Calculated properties

At the r2SCAN level, YScCuAl (F4̄3m) shows a mean Y Bader volume of 16.5 Å^3, a mean Sc Bader volume of 12.9 Å^3, a mean Cu Bader volume of 23.6 Å^3 and a mean Al Bader volume of 29.2 Å^3.